Simulation summary

Task: estimate the HSE06 hybrid DFT result for CaFe<sub>2</sub>Ir<sub>2</sub>Sn<sub>4</sub>Sr (space group C222) (remark: not the ground state).
Answer: density of states within about 0.2 eV of the Fermi energy 0.305 states/eV per atom, spin polarization near the Fermi level 41.99 % and largest atomic spin magnetic moment 3.361 Bohr magnetons

Task: estimate the TM result for BaAl2Sn3 (space group P6/mmm) (on the lattice of BaGa2Sn3) (remark: doubtful).
Answer: density of states within about 0.2 eV of the Fermi energy 0.481 states/eV per atom

Q: What does HSE06 hybrid DFT give for Sc4P3Se (space group Pm-3m) (on the lattice of Sc4As3Se)?
A: The density of states within about 0.2 eV of the Fermi energy is 0.183 states/eV per atom.

Q: What does r2SCAN meta-GGA give for Pt<sub>2</sub>RhSc (space group P4/mmm) (on the lattice of ScRhAu2)?
A: The density of states within about 0.2 eV of the Fermi energy is 0.922 states/eV per atom, the mean Fermi speed is 3.995 10⁵ m/s, the ħω_p (directional average) is 5.555 eV, the in-plane Drude plasma frequency is 5.607 eV, the free-carrier plasma energy in the c direction is 5.450 eV and the product of resistivity and electron mean free path, averaged over directions is 7.934 10⁻¹⁶ Ω m².

Q: What does HSE06 hybrid DFT give for CuMoTi (space group P4/nmm)?
A: The density of states within about 0.2 eV of the Fermi energy is 0.372 states/eV per atom, the Hill shear modulus is 90.39 GPa, the VRH-averaged elastic modulus E is 232.4 GPa, the c<sub>11</sub> is 319.2 GPa, the c<sub>12</sub> is 130.2 GPa and the c<sub>13</sub> is 107.6 GPa.

Q: What does rVV10+SOC give for AgNi<sub>5</sub> (space group P4/mmm)?
A: The density of states within about 0.2 eV of the Fermi energy is 1.458 states/eV per atom, the largest atomic spin magnetic moment is 0.647 Bohr magnetons and the largest single-atom μ<sub>orb</sub> (magnitude) is 0.053 Bohr magnetons.

Q: What does rSCAN give for MgTaRh2 (space group Fm-3m)?
A: The density of states within about 0.2 eV of the Fermi energy is 0.722 states/eV per atom and the mean Fermi speed is 3.292 10⁵ m/s.

Q: What does HSE06 hybrid DFT give for Ag<sub>3</sub>Bi (space group Pmmn)?
A: The density of states within about 0.2 eV of the Fermi energy is 0.242 states/eV per atom.